DFT results

Formula; Space group; Theory; Reflectance (450 nm) [%]; Reflectance (550 nm) [%]; Reflectance (633 nm) [%]; Reflectance (650 nm) [%]
CaMg2Pd9; P4/mmm; r2SCAN; 55; 56; 54; 55